1. tetragonal SnGaMg4(101) surface (No. 123), 3.8 Å thick film: PBEsol work function Φ 3.7 eV
2. ZrTiPt2Si2 (R3m), (11-20) surface, 8.4 Å film: r²SCAN surface formation energy 2.2 J/m^2